Compound	Space group	Case	measured	Theory	Remark	Theoretical energy band gap [eV]
ZrTiAs2	P-6m2	-	-	HSE06 hybrid DFT	-	0.00
PdAgZn2	Fm-3m	-	-	HSE06 hybrid DFT	-	0.00
MgAgAs-type ScAuSn	-	-	-	MGGAC	doubtful: the gap is so narrow that the bands may be crossed or inverted	0.05
Al2O3	R3m	+2.4% biaxial strain in the (10-10) plane	unstrained Al2O3 (α, R-3c): band gap 8.8 eV (direct)	HSE06 hybrid DFT	-	5.85
Zn2STe	R3m	+1% biaxial strain in the (10-10) plane	unstrained ZnS0.5Te0.5 (alloy): band gap 2.36 eV	r2SCAN meta-GGA	-	0.67
NaLiSeO4	I-4	-	-	r2SCAN meta-GGA	-	4.89
TiPtSi	F-43m	at 2 GPa	-	DFT (PBEsol)	-	0.90
Ti4MoNi	P4/mmm	-	-	HSE06 hybrid DFT	-	0.00
MnTiF6	Fm-3m	-	-	PBEsol+DMFT	-	4.73
CoN	F-43m	-	-	MN12-L	-	0.00
Ba2N2F	C2/c	-	-	r2SCAN+D3(BJ)+SOC	-	0.00
MoNi4	R-3m	-	MoNi4 (phase not stated): band gap 0 eV (metallic, no gap)	HSE06 hybrid DFT	doubtful: the cell isn't fully relaxed	0.00